| crystal | symmetry | case | method | remark | result | lab value |
|---|---|---|---|---|---|---|
| corundum-type Ti2O3 | R-3c | - | DFT (r2SCAN) | doubtful | density of states within about 0.2 eV of the Fermi level 0.354 states/eV per atom | - |
| Pb2CGe | P3m1 | - | optB86b-vdW | - | density of states within about 0.4 eV of the Fermi level 0.396 states/eV per atom | - |
| lonsdaleite (C) | P63/mmc | at 2 GPa | rSCAN | - | calculated smallest direct gap 5.203 eV | C (diamond, Fd-3m) at ambient pressure: smallest direct gap = 7.0 eV (approximate, optical spectrum threshold) |
| Ti8Al2C3N3 | P-3m1 | on the lattice of Hf8Al2C3N3 | DFT (LDA) | doubtful: the average over energy may be far from the value at the Fermi level itself, and can even change the other way | density of states within about 0.4 eV of the Fermi level 0.494 states/eV per atom | - |
| monoclinic NiSi₃Tm₃ | C2/m | - | DFT (PBE) | - | volume 18.9 Å³ per atom | - |
| cubic O₃VY | Pm3̄m | - | DFT (PBE) | doubtful | net moment 0.12 μB per atom | - |
| cubic AuNi₂Sn | Fm3̄m | - | AM05 | doubtful: it includes the strain energy of another functional's geometry | energy of formation -0.12 eV per atom | - |
| orthorhombic ordered In₀.₆Ga₀.₄P₀.₆As₀.₄ | Imm2 | - | DFT (r2SCAN) | doubtful: it includes the strain energy of another functional's geometry | energy of formation -0.39 eV per atom | - |